## fcc copper
DFT (PBEsol) results
compression modulus: 172 GPa
lab value: bulk modulus = 137.8 GPa

## BiGaO₃ [#221]
r2SCAN meta-GGA results
compression modulus: 202 GPa